Computed values

barium gold gallium germanide (BaAu<sub>2</sub>GaGe) in I-4m2, biaxially strained by -2.25% in the (110) plane, cell otherwise fixed / r2SCAN meta-GGA / DOS within ~0.2 eV of E<sub>F</sub> 0.421 states/eV per atom / strain energy 11.49 meV/atom / average of the two in-plane principal stresses (tension taken as positive) -3.737 GPa